At the r2SCAN+U level, LiFeO2 (lithium iron(III) oxide) (Pna21, No. 33) shows an elastic constant (C44) of 41.8 GPa, an elastic constant (C55) of 39.2 GPa and an elastic constant (C66) of 40.8 GPa. According to r2SCAN+rVV10, Ca2Sc3Bi4 (P21/c, No. 14) has an elastic constant (C44) of 30.3 GPa, an elastic constant (C55) of 29.6 GPa, an elastic constant (C66) of 36.5 GPa, an elastic constant (C15) of 10.3 GPa, an elastic constant (C25) of -2.6 GPa and an elastic constant (C35) of 7.0 GPa. At the r2SCAN+U level, lithiomarsturite (LiCa2Mn2Si5O14(OH)) shows an elastic constant (C44) of 69.9 GPa, an elastic constant (C55) of 42.2 GPa, an elastic constant (C66) of 37.3 GPa, an elastic constant (C14) of 0.8 GPa, an elastic constant (C15) of 9.2 GPa and an elastic constant (C16) of 6.2 GPa. According to r2SCAN meta-GGA, In5Ga (Cmmm, No. 65) (remark: elastically unstable) has an elastic constant (C44) of 19.4 GPa, an elastic constant (C55) of 0.5 GPa and an elastic constant (C66) of -0.8 GPa. According to r2SCAN meta-GGA, PbTeF6 (P21/c, No. 14) has an elastic constant (C44) of 21.3 GPa, an elastic constant (C55) of 17.0 GPa, an elastic constant (C66) of 14.3 GPa, an elastic constant (C15) of 8.9 GPa, an elastic constant (C25) of 4.7 GPa and an elastic constant (C35) of 3.3 GPa. According to r2SCAN+rVV10, CrTeS (P3m1, No. 156) has an elastic constant (C11) of 91.2 GPa, an elastic constant (C12) of 39.7 GPa, an elastic constant (C13) of 23.4 GPa, an elastic constant (C33) of 36.5 GPa, an elastic constant (C44) of 9.7 GPa and an elastic constant (C14) of -4.4 GPa. At the r2SCAN meta-GGA level, La7Y2 (P-31m, No. 162) shows an elastic constant (C11) of 50.9 GPa, an elastic constant (C12) of 15.8 GPa, an elastic constant (C13) of 5.9 GPa, an elastic constant (C33) of 61.8 GPa, an elastic constant (C44) of 16.5 GPa and an elastic constant (C15) of 6.6 GPa. According to r2SCAN meta-GGA, Sc6SbAs2Te3 (C2/m, No. 12) has an elastic constant (C46) of -7.3 GPa.